Calculated properties

| Compound | Space group | System | Method | Remark | Result |
|---|---|---|---|---|---|
| In at the Cu(111)/TiN(111) coincidence interface with Ti-terminated TiN | - | most stable interstitial site, one solute atom per 0.66 nm², matched at 4:3 surface cells, rotated by 30°, TiN strained by -2.4% and -2.4% | r2SCAN meta-GGA | not checked against measurements; an idealized interface, with no sites tried inside the TiN | E_seg relative to a substitutional site in bulk Cu (negative if bound) 1.15 eV |
| ferroelectric t-BaTiO3(001) (P4mm) between (001)-oriented platinum plates with no voltage across them | - | 21 cation planes thick, ending in TiO2, fcc Pt strained to fit the film, abrupt single-domain model, planes counted from the interface that the polarization points away from | r²SCAN+rVV10 | not checked against measurements | layer-projected DOS at the Fermi energy, cation layer 7 0.00022 per eV per cation; layer-projected DOS at the Fermi energy, cation layer 8 6.7e-06 per eV per cation; layer-projected DOS at the Fermi energy, cation layer 9 0.00073 per eV per cation; layer-projected DOS at the Fermi energy, cation layer 10 3.1e-05 per eV per cation; layer-projected DOS at the Fermi energy, cation layer 11 0.0039 per eV per cation; layer-projected DOS at the Fermi energy, cation layer 12 0.00013 per eV per cation |
| interstitial oxygen in amorphous InGaZnO4 quenched at 270 K/ps | - | charge -2, as an oxide ion, with O bonded to Ga at 1.89 Å, Ga at 1.91 Å, Zn at 1.94 Å | r2SCAN meta-GGA | a learned potential made the glass | highest local vibrational mode frequency of the defect (harmonic, frozen host) 615 cm^-1; AIM charge q(O) of that atom -1.32 e |
| the reaction Al(CH3)3* + WOCl4* → Al(CH3)3Cl* + WOCl3* on W(110) | - | - | optB88-vdW//rev-vdW-DF2 | this method puts whole depositions too far uphill; a bond is so stretched that an adsorbate may be little more than its pieces | reaction energy with each species adsorbed separately -1.29 eV |
| second intermediate in the aqueous cleavage of the Si-N bond of Si(NH2)3-NH2 (a cluster model of silicon nitride) by HF2⁻ with NH4⁺ | - | 3 further explicit waters, etchant at 1 mol/L, its parts already together, associative path; at this point: adduct | ωB97M-V/SMD//B3LYP-D4 | - | Wiberg index of the scissile Si–N bond to the leaving group 0.44; IAO charge on the central Si atom 1.79 e; IAO charge q(N) of the leaving atom -0.79 e; Wiberg bond index of the newly formed Si–F bond 0.49 |
| monoclinic ZrO2 | #14 | substitutional Nb on the Zr site (Nb_Zr), energetically preferred configuration in each charge state | r2SCAN meta-GGA | the supercell may bias an open shell's anisotropy; not checked against measurements | lowest eigenvalue of the elastic dipole tensor in charge state -1, with the Fermi level at the VBM (positive for lattice expansion) -1.5 eV; middle principal elastic dipole moment at charge -1, Fermi level at VBM (sign convention: positive expands the crystal) -0.5 eV; largest elastic dipole eigenvalue at charge -1, Fermi energy at the valence-band maximum (positive if the lattice expands) 4.8 eV |
| 180° DW on (10-10) in wurtzite-type LiI | - | (10-10) inversion domain boundary, IDB* structure, εxx = εyy = +3% with z ∥ c | r²SCAN+rVV10 | not checked against measurements | areal energy density of the domain wall 19.7 mJ/m²; domain-wall migration barrier per unit area 41.2 mJ/m²; critical electric field for barrier-free rigid-wall translation at 0 K 9.4 MV/cm; change in polarization across the domain wall 39.7 μC/cm2 |
| gas-phase dissociative electron attachment e⁻ + AlMe2(iBu) → AlMe2 + iBu⁻ | - | - | r²SCAN-D4//ωB97X-D3(BJ) | not checked against measurements | 0 K thermochemical limit for the reaction 3.15 eV |
| OH-terminated amorphous SiO2 (4.1 OH nm⁻²) | - | dicarbonyl(cyclopentadienyl)(ethyl)ruthenium adsorbed, 1.45 nm² slab cell, gas phase at 10 Pa | transition-state theory on ωB97M-V//r²SCAN+rVV10 | not checked against measurements; one patch of a glass that a learned potential made; the slab has a lower form | lg θeq for molecular adsorption at 250 °C, with no reactions considered -6.2 |
| TaC | #225 | O_i diffusion, in 1 bar H2O + 1 bar H2, dilute limit assumed, compound phases excluded | r²SCAN + harmonic transition-state theory | not checked against measurements | log10 permeability in atoms/(m·s) at 100 °C -50.7; log10 permeability in atoms/(m·s) at 400 °C -19.0; log10 permeability in atoms/(m·s) at 800 °C -4.2 |
| surface reaction C2H5_ads → CH3_ads + CH2_ads over Ni(111) | - | - | RPBE//rev-vdW-DF2 | not checked against measurements | reaction energy with each species adsorbed separately 0.29 eV |
| NiAs-type BiPt | - | (10-10) single crystal, transport along [-12-10], fully diffuse surface scattering (p = 0) | r²SCAN + a Boltzmann size-effect model | not checked against measurements; its bulk resistivity comes from a calculation that missed its lab check | resistivity of a 5 nm wide square wire at 295 K 29.4 uOhm cm; resistivity of a 10 nm wide square wire at 295 K 19.5 uOhm cm; resistivity of a 20 nm wide square wire at 295 K 14.7 uOhm cm |
| α-Al2O3 | - | substitutional Na on the Al site (Na_Al), energetically preferred configuration in each charge state | HSEsol | the supercell may bias an open shell's anisotropy; not checked against measurements | lowest eigenvalue of the elastic dipole tensor in charge state -1, with the Fermi level at the VBM (positive for lattice expansion) 9.4 eV; middle principal elastic dipole moment at charge -1, Fermi level at VBM (sign convention: positive expands the crystal) 15.5 eV; largest elastic dipole eigenvalue at charge -1, Fermi energy at the valence-band maximum (positive if the lattice expands) 20.4 eV |
| amorphous InGaZnO_x (In/Ga/Zn molar ratio 3/1/2) | - | In atom (bonded to 5 O at 2.04 to 2.23 Å), defect-free, melt-quenched sample 3 | LAK on r²SCAN geometries | such values missed their lab check, which had only other elements; a learned potential made the glass | ¹¹⁵In NQCC (C_Q) 371 MHz |
| Ta | #229 | Be replacing Ta at the coherent twin interface with (112) twin plane, laterally displaced from the ideal structure | RPBE on r²SCAN geometries | not checked against measurements; the reference site may not be converged | E_seg at the site nearest the fault plane, negative for binding -0.066 eV; minimum segregation energy among sites near the fault, negative if attractive -0.180 eV |
| CH3 on Rh(111) | - | - | RPBE//rev-vdW-DF2 | the same calculation in rev-vdW-DF2 missed its lab check on binding energies | Gibbs adsorption energy within the harmonic approximation at 200 °C and 10 Pa -0.22 eV; Gibbs adsorption energy within the harmonic approximation at 300 °C and 10 Pa 0.02 eV; Gibbs adsorption energy within the harmonic approximation at 400 °C and 10 Pa 0.26 eV |